First-principles data

According to PBEsol, the (010) surface plane of TiHfN₂ (space group Pmmn, No. 59) (d_slab = 4.4 Å) has a surface energy of 1.63 J/m².
According to EAM (force field), the (10-10) surface plane of TaTi₅ (space group P-62m, No. 189) (d_slab = 8.7 Å) has a surface energy of 1.45 J/m².
At the r2SCAN level, the (110) surface plane of PdRhLa₂Ge₄ (space group Amm2, No. 38) (d_slab = 6.2 Å) shows a surface energy of 1.12 J/m².
According to r²SCAN+rVV10, the (100) surface plane of CoRuScP₂ (space group I-4m2, No. 119) (d_slab = 5.7 Å) has a surface energy of 2.26 J/m².
At the HSE06 level, the (100) surface plane of NiPd₂Pt₂Fe₄ (space group C2/m, No. 12) (d_slab = 16.1 Å) (remark: doubtful: it includes the strain energy of another functional's geometry) shows a surface energy of 1.88 J/m².
At the HSE06 level, the (11-20) surface plane of Zr₂O (space group P-3m1, No. 164) (d_slab = 4.9 Å) (remark: doubtful: it includes the strain energy of another functional's geometry) shows a surface energy of 1.85 J/m².
According to r²SCAN+SOC, the (100) surface plane of NbZrSb (space group Pnma, No. 62) (d_slab = 11.0 Å) (remark: doubtful: it includes the strain energy of another functional's geometry) has a surface energy of 2.20 J/m².
At the r2SCAN level, the (001) surface of CsBeF3 (space group P212121) (6.5 Å film) shows a surface energy of 0.14 J/m².
According to PBEsol, the (110) surface plane of LiKO (space group Cmce, No. 64) (d_slab = 12.8 Å) has a surface energy of 0.46 J/m².
At the SevenNet-0 (machine-learned potential) level, the (001) surface plane of SnLa₂BaO₆ (space group P2₁/c, No. 14) (d_slab = 17.4 Å) shows a surface energy of 0.97 J/m².
At the PBEsol level, the (001) surface plane of MgLiCl₂Br (space group P2₁/m, No. 11) (d_slab = 9.0 Å) shows a surface energy of 0.24 J/m².
At the HSE06 level, the (11-20) surface plane of BeCs₄P₂ (space group R-3m, No. 166) (d_slab = 12.0 Å) shows a surface energy of 0.22 J/m².
At the PBEsol level, the (010) surface of Cu2CdGeS3Te (space group Cm) (15.8 Å film) shows a surface energy of 0.50 J/m².
At the r2SCAN level, the (010) surface plane of Sn₂STe (space group Pmc2₁, No. 26) (d_slab = 9.2 Å) (remark: doubtful: the cells may differ in a second way, such as a distortion that only some of them made, so their differences needn't come from the stated change) shows a surface energy of 0.21 J/m².
According to r2SCAN, the (100) surface plane of PtLa (space group Cmcm, No. 63) (d_slab = 3.9 Å) has a surface energy of 0.99 J/m².
According to PET-MAD-S 1.6+D3(BJ) (machine-learned potential), the (010) surface plane of SnCd₃K₂P₄ (space group Cm, No. 8) (d_slab = 4.3 Å) has a surface energy of 0.64 J/m².
At the HSE06 level, the (11-20) surface plane of Al₂In₂AsSb₃ (space group P3m1, No. 156) (d_slab = 6.6 Å) (remark: doubtful: it includes the strain energy of another functional's geometry) shows a surface energy of 0.49 J/m².
According to r2SCAN, the (11-20) surface plane of IrKS₂ (space group R-3m, No. 166) (d_slab = 7.4 Å) has a surface energy of 0.92 J/m².
According to optB88-vdW, the (010) surface plane of MoTiHf₂N₂ (space group Amm2, No. 38) (d_slab = 3.7 Å) (remark: doubtful: it includes the strain energy of another functional's geometry) has a surface energy of 2.73 J/m².
According to r²SCAN+SOC, the (110) surface of Ti3MoGa2 (space group P4/mmm) (4.5 Å film) has a surface energy of 2.00 J/m².
At the PBEsol level, the (100) surface plane of TaHf₂Ca₃N₆ (space group C2/m, No. 12) (d_slab = 13.9 Å) shows a surface energy of 1.15 J/m².
At the HSE06 level, the (001) surface of YbB12 (space group Fm-3m) (11.2 Å film) (remark: doubtful: it includes the strain energy of another functional's geometry) shows a surface energy of 4.08 J/m².
At the HSE12 level, the (010) surface plane of Ru₃TiSc₂Si₃ (space group Amm2, No. 38) (d_slab = 5.8 Å) (remark: doubtful: it includes the strain energy of another functional's geometry) shows a surface energy of 2.50 J/m².
At the r2SCAN level, the (11-20) surface plane of ZnAu₂PtSc₄ (space group R-3m, No. 166) (d_slab = 9.4 Å) shows a surface energy of 1.27 J/m².
According to MACE-MPA-0 (machine-learned potential), the (10-10) surface plane of CuPt₂SrSi₂ (space group P-3m1, No. 164) (d_slab = 7.2 Å) has a surface energy of 1.28 J/m².
According to PET-OMat-S (machine-learned potential), the (001) surface plane of Sn₂Co₄ScGe₄ (space group I-42m, No. 121) (d_slab = 12.4 Å) has a surface energy of 1.17 J/m².
At the r2SCAN level, the (100) surface plane of Zn₉CaSr₂ (space group C2/m, No. 12) (d_slab = 13.5 Å) shows a surface energy of 0.67 J/m².
At the BEEF-vdW level, the (100) surface plane of NiPd₃Fe₂ (space group C2/m, No. 12) (d_slab = 7.9 Å) (remark: doubtful: it includes the strain energy of another functional's geometry) shows a surface energy of 1.69 J/m².
According to r²SCAN+SOC, the (100) surface plane of Cu₅Ge (space group C2/m, No. 12) (d_slab = 7.6 Å) (remark: doubtful: it includes the strain energy of another functional's geometry) has a surface energy of 1.49 J/m².
At the PET-OMAD-S (machine-learned potential) level, the (010) surface plane of NaKC₂ (space group Pnma, No. 62) (d_slab = 5.4 Å) shows a surface energy of 0.38 J/m².
At the PET-OMAD-S (machine-learned potential) level, the (100) surface of SrScIn (space group P4/nmm) (12.3 Å film) shows a surface energy of 0.81 J/m².
According to HSE06, the (110) surface plane of Hf₃Se (space group Cmcm, No. 63) (d_slab = 10.1 Å) (remark: doubtful: it includes the strain energy of another functional's geometry) has a surface energy of 1.76 J/m².